DFT results

1. clean Mo(110), surface Mo atom (bonded to H and 10 Mo, and to Si of the adsorbate; 0.1 Å above the adsorbate-free surface's top heavy atom) beside reacted SiH2Cl2 (split into SiH2 (on Mo) and 2 × Cl (on Mo)), coverage = 0.89/nm2: r2SCAN ΔSCF on r2SCAN+rVV10 geometries (remark: its lab check passed, but had no case like this; other products may be lower) Mo 3d5/2 core-electron binding energy (CEBE) from EF on a scale anchored to one measured line 227.68 eV, ΔEB(Mo 3d5/2) relative to the substrate line -0.21 eV, Mo 3d5/2 initial-state shift vs. the substrate line -0.15 eV, final-state component of the Mo 3d5/2 CLS (referenced to the substrate line) -0.06 eV